According to HSE06 (relaxed in HSE06), N on O's site in amorphous InGaZnO4 (at an O site originally bonded to Ga at 1.89 Å, Zn at 2.02 Å, In at 2.18 Å) (remark: a learned potential made the glass; not checked against measurements, and a related check on crystals missed; one site in one model) has a reaction energy of filling the O vacancy (negative if favourable) (from ½N2, charge 0 when empty and -1 when filled, Fermi level at the conduction band minimum) of -0.55 eV and a reaction energy of filling the O vacancy (negative if favourable) (from ½N2, charge +2 when empty and -1 when filled, Fermi level at the conduction band minimum) of -0.43 eV.